Calculated properties

formula; symmetry; case; method; result
orthorhombic BaCaSnP₂; Cmc2₁, No. 36; -; MACE-MPA-0 (machine-learned potential); formation energy from the elements -0.83 eV/atom
Na3Sn2F6Cl; R-3c; Ca substituting for Na (site 2 of 2), 1 in 6; HSE06 hybrid DFT; calculated energy of the lowest unoccupied state relative to the highest occupied state 0.000 eV